{"compound": "Nb4SeSTe6", "system": "sheet", "method": "PET-OMAD-S (machine-learned potential)", "ΔE_mix vs. isostructural 2D Nb2SeTe3 and 2D Nb2STe3 [meV/atom]": 0.008}